DFT results

monoclinic TiSn3S6Se2 (Cm), -2.4% isotropic strain within the (001) plane / PET-MAD-S 1.6+D3(BJ) (machine-learned potential) / E(ε) − E(0): 9.303 meV per atom / ⟨σ_∥⟩ (tension positive): -2.787 GPa
monoclinic Mo2TeS3 (Cm) / DFT (LDA) / hole effective mass (harmonic mean over directions): 0.884 m_e
Tl2As2SnS6 (P-3) / DFT-PBEsol (remark: without LO-TO splitting) / highest phonon wavenumber at q = 0 (without LO–TO splitting): 384 cm^-1
antifluorite Na2Se (Fm-3m) / PW91 / polycrystalline Poisson's ratio ν (Hill average): 0.236 / longitudinal sound velocity v_l (polycrystalline): 4.160 km s⁻¹ / aggregate shear-wave velocity V_S: 2.446 km s⁻¹ / elastic-constant Debye temperature T_D: 269.0 K
monoclinic magnesium tin oxide MgSn5O6 (Cm), under an applied pressure of 3 GPa / PBE+D3(BJ) (remark: doubtful) / average electronic part of the relative permittivity: 8.649 / static refractive index n(0) averaged over directions: 2.941
cubic magnesium zinc aluminum oxide MgZnAl4O8 (F-43m) / DFT-PBE (remark: doubtful) / hole effective mass (harmonic mean over directions): 1.081 m_e
orthorhombic Ir3CuAl12 intermetallic (Pmm2) / PET-OMat-S (machine-learned potential) (remark: without LO-TO splitting) / highest phonon wavenumber at q = 0 (without LO–TO splitting): 433 cm^-1
orthorhombic BaPbTiSnO6 (Ama2) / revPBE (remark: doubtful: it includes the strain energy of another functional's geometry) / formation energy from the elements: -2.05 eV/atom
LaCu2Si2 (I4/mmm), +1.5% uniaxial strain along [110] / DFT-PBEsol / computed bandgap: 0.00 eV [measured: unstrained LaCu2Si2 (ThCr2Si2 type, I4/mmm): band gap = 0 eV (a metal, no gap)]
orthorhombic iron platinum germanide Fe9Pt2Ge (Cmmm), -1% uniaxial strain parallel to [100] / DFT-PBE / cell volume per atom: 12.6 Å³ per atom
KScCo2O6 (P4/mmm) / MACE-MPA-0 (machine-learned potential) / lowest zone-centre optic mode frequency (negative when imaginary): -223.0 cm^-1
GeCSi6 (Cm), -1.2% biaxial strain in the (100) plane / DFT-r2SCAN / DOS within ~0.2 eV of E_F: 0.077 states/eV per atom / E(ε) − E(0): 3.820 meV per atom / ⟨σ_∥⟩ (tension positive): -2.811 GPa